Computed values

rutile cell of 8 TiO2 formula units with 2 Ti replaced with La and 1 O atom removed, (101) epilayer commensurately strained on SnO2, most stable atomic arrangement identified, sp. gr. P1
functional: HSE06 on r2SCAN+rVV10 geometries
remark: not checked against measurements; the rutile cell is probably only metastable; the rutile cell is partly reconstructed; for one orientation of the dopants
calculated E_gap: 4.45 eV

bixbyite In2O3 (Ia-3), Y on In's site, in its lowest form at each charge
functional: HSE06
remark: not checked against measurements
relaxation volume in charge state +1 with the Fermi level at the valence band maximum: 6.1 Å^3
trace of the relaxation volume tensor for q = +1, E_F at the CBM: 12.0 Å^3

reaction Ir(acac)3(g) + AlI3(g) + 21/2 H2(g) → IrAl(s) + 15/2 C2H4(g) + 3/2 I2(g) + 6 H2O(g), acac: acetylacetonate
functional: ωB97M-V with measured sublimation enthalpies and rev-vdW-DF2's formation energy of the solid
remark: this method missed its lab check
ΔH_rxn(298 K): 1.35 eV

V_Si defect near SiO2-covered Si(001) (model 3), d = 2.0 Å into Si from interface 2, 4 bonded Si neighbours
functional: HSE06
remark: one site in one model; one charge is only metastable; a nearby site is lower; a lower state of another sort isn't counted; the defect moves or rebonds away from this site; includes a wider rearrangement of the stack; not converged with the cell's size; this method missed its lab check; includes rebonding
configuration-coordinate difference ΔQ between the +2 and 0 charge states: 22.5 amu^½ Å

elemental silicon (Si), C-Au pair (C_Si–Au_Si), total magnetization (μB): 1 for q = 0, 2 for q = -1
functional: DD-r2SCAN
remark: the spin is unsure; such values missed their lab check
vertical PL energy, conduction band electron captured by the defect at q = 0: 0.46 eV
vertical excitation energy from the defect level to the CBM, initial charge state -1: 0.68 eV
vertical emission energy for radiative hole capture at charge state -1: 0.47 eV
vertical valence-band-to-defect transition energy, initial charge 0: 0.68 eV

zinc blende AlN co-doped with 12.5% Ca and 12.5% Si on the cation sites, unstressed, disorder represented by a single Al36Ca6Si6N48 quasirandom cell
functional: r2SCAN+rVV10
remark: not checked against measurements
relative energy (wurtzite phase = 0): 28.4 meV per formula unit

the gas-phase silylation MoF6 + SiH4 → Mo(SiH3)F5 + HF
functional: ωB97M-V//ωB97X-D3(BJ)
remark: not checked against measurements
ΔH of reaction at 298 K: 70.3 kJ/mol
free enthalpy of reaction Δ_rG at 100 °C and 1 bar: 60.9 kJ/mol
free enthalpy of reaction Δ_rG at 200 °C and 1 bar: 58.3 kJ/mol
free enthalpy of reaction Δ_rG at 300 °C and 1 bar: 55.5 kJ/mol
free enthalpy of reaction Δ_rG at 400 °C and 1 bar: 52.6 kJ/mol

adsorbed HCOOH on a ruthenium (0001) surface already covered with 1.3 ethylbenzene molecules per square nanometer, 1.59 nm² cell, PhEt: ethylbenzene
functional: rev-vdW-DF2
net adsorbate charge (Bader partitioning of the electron density): -0.13 e
adsorbate-induced work function change: -0.23 eV
largest harmonic frequency of the adsorbed species: 2972 cm⁻¹

gaseous LaCl3(NH3)⁻, doublet, anion of: amminetrichlorolanthanum
functional: ωB97X-D3(BJ)
zero-point energy: 1.081 eV
lowest harmonic vibrational frequency: 47 cm⁻¹
highest ν_harm: 3643 cm⁻¹

F-doped silicon oxide (SiOF) with 7 at.% F (amorphous Si36F8O68 model), one He atom, deepest energy well in a single cell, centered 2.91 Å from the closest atom of the undisturbed matrix, with a closest contact of 2.92 Å between He and O
functional: r2SCAN+rVV10
remark: not checked against measurements; the glass is a bond-switching model
solution energy (relative to the free gas, negative if bound): -0.04 eV
zero-point energy correction to the solution energy: 0.02 eV

CaPdSn (#62), r2SCAN cell and atomic positions, with c > a > b
functional: LAK + Boltzmann transport with a constant relaxation time
remark: the same calculation in r2SCAN missed its lab check on Hall coefficients for a constant mean free path
ordinary R_H at 295 K (H ∥ a, low-field limit, negative if electron-like): 2.63 ×10⁻¹⁰ m³/C
ordinary Hall coefficient R_0 at 295 K in a weak field parallel to b (negative for electron-like carriers): -2.13 ×10⁻¹⁰ m³/C
ordinary Hall coefficient R_0 in the low-field limit (T = 295 K, H ∥ c, negative for electrons): -1.44 ×10⁻¹⁰ m³/C
directionally averaged low-field Hall coefficient R_0 at T = 295 K: -0.313 ×10⁻¹⁰ m³/C

N at the Σ5 (001) twist grain boundary in fcc Rh, interstitial, 2.77 solute atoms per nm²
functional: r2SCAN
shortest N-Rh contact: 1.93 Å
QTAIM (Bader) atomic charge of the N solute: -0.87 e
additional expansion perpendicular to the boundary plane vs. the clean boundary: 0.16 Å